Task: estimate the PBEsol result for the Ni-Pd-Al-Pb compound Ni₃PdAl₄Pb₄ (space group P4̄3m, cubic).
Answer: mean atomic volume 18.9 Å^3/atom

Task: estimate the r²SCAN result for the Mg-Y-Sc compound Mg₂Y₃Sc (space group P4/mmm, tetragonal).
Answer: mean atomic volume 28.3 Å^3/atom

Task: estimate the PBEsol result for the Nb-Ni-Ag compound NbNi₄Ag (space group F4̄3m, cubic).
Answer: mean atomic volume 12.2 Å^3/atom

Task: estimate the PBEsol result for the Fe-Pt-Ni compound FePt₂Ni (space group I4̄m2, tetragonal).
Answer: mean atomic volume 13.2 Å^3/atom

Task: estimate the PBEsol result for the cesium iodide CsI₄ (space group P2₁/c, monoclinic).
Answer: mean atomic volume 45.4 Å^3/atom

Task: estimate the r²SCAN result for the Ca-In-Bi compound CaIn₃Bi₂ (space group C2/c, monoclinic).
Answer: mean atomic volume 29.3 Å^3/atom

Task: estimate the PET-MAD-S 1.6 (machine-learned potential) result for In3Ga2Te5 (space group I4/mmm).
Answer: mean atomic volume 28.3 Å^3/atom

Q: What does PBEsol give for CoFe₂MnNi₆Pd₆ (space group I4mm, tetragonal)?
A: The mean atomic volume is 12.4 Å^3/atom.

Q: What does PBEsol give for the Ca-Au-Bi compound CaAuBi₂ (space group I4/mmm, tetragonal)?
A: The mean atomic volume is 25.8 Å^3/atom.

Task: estimate the PBEsol result for the Ca-Pt-Ga compound Ca₃Pt₄Ga₂ (space group C2/m, monoclinic).
Answer: mean atomic volume 20.6 Å^3/atom

Q: What does PET-OMat-S (machine-learned potential) give for Ga4Al2N3AsP2 (space group R3)?
A: The mean atomic volume is 16.0 Å^3/atom.

Task: estimate the PET-OMat-S (machine-learned potential) result for the Pd-Cu-Zn-Al compound PdCuZnAl (space group F4̄3m, cubic).
Answer: mean atomic volume 13.9 Å^3/atom

Q: What does PET-OMat-S (machine-learned potential) give for Pd8AuSn6 (space group R-3)?
A: The mean atomic volume is 19.9 Å^3/atom.

Task: estimate the r2SCAN+D3(BJ) result for TeAsI (space group P21/m).
Answer: mean atomic volume 32.9 Å^3/atom

Q: What does r2SCAN+rVV10 give for the potassium calcium tin sulfide K₂CaSn₂S₄ (space group C2/m, monoclinic)?
A: The mean atomic volume is 29.7 Å^3/atom.

Q: What does r²SCAN give for the lanthanum palladium germanide LaPd₅Ge₂ (space group C2/m, monoclinic)?
A: The mean atomic volume is 17.7 Å^3/atom.